Compound  Symmetry  System  Theory  Remark  Result
Ru5Ti2W  Fmm2  -  DFT-HSE06  doubtful: it relaxed to a cell whose proportions differ from the given one's by over 8%  volume 14.2 Å3/atom
SrIrSi  P4/nmm  -  DFT-HSE06  -  lowest zone-center optical phonon frequency (negative if imaginary) 96.82 cm⁻¹
NbTaV2C4  P2/m  -  PET-OMat-S (machine-learned potential)  -  G_VRH 176.3 GPa; Hill Young's modulus EH 437.5 GPa; Poisson's ratio νH in the Hill approximation 0.241; longitudinal sound velocity vl (polycrystalline) 7.745 km s⁻¹; transverse acoustic velocity vT in polycrystalline form 4.526 km s⁻¹; Debye temperature ΘD from the average sound velocity 688.6 K
Rb4SSe  P4/mmm  under biaxial strain of +1% in the (001) plane, other dimensions fixed  HSE03+SOC  -  lowest zone-center optical phonon frequency (negative if imaginary) 43.44 cm⁻¹